Calculated properties

LAK on r2SCAN geometries run on amorphous form of InGaZnO4, In atom (bonded to 5 O; 3.44 Å from the defect) at interstitial H (charge -1; as H on metal; nearest metals Zn at 1.6 Å, Ga at 1.8 Å, Ga at 2.7 Å, In at 3.1 Å and Ga at 3.3 Å) (remark: such values missed their lab check, which had only other elements; a learned potential made the glass; usually not the lowest form at this charge) finished: ¹¹⁵In NQCC (C_Q) = 175 MHz